At the r2SCAN level, Y3RhIr2 (P4/mmm, #123) shows an intensity reflection coefficient at 450 nm of 30 %, an intensity reflection coefficient at 550 nm of 53 %, an intensity reflection coefficient at 633 nm of 64 % and an intensity reflection coefficient at 650 nm of 66 %. According to r2SCAN, YMg2As2 (P-3m1, #164) has an average volume per atom of 22.2 Å3/atom. According to r2SCAN, Na2S2O8 (P-1) has a 3p orbital population per S atom (occupied states) of 1.3, an occupied S 3p band centre relative to the VBM of -6.01 eV, a 2p orbital population per O atom (occupied states) of 4.7 and an occupied O 2p band centre relative to the VBM of -3.00 eV. At the r²SCAN+U level, LiAc3Mn2O9 (P-3m1, #164) shows a mean Li Bader volume of 2.7 Å³, a mean Mn Bader volume of 6.4 Å³, a mean Ac Bader volume of 19.4 Å³ and a mean O Bader volume of 11.7 Å³.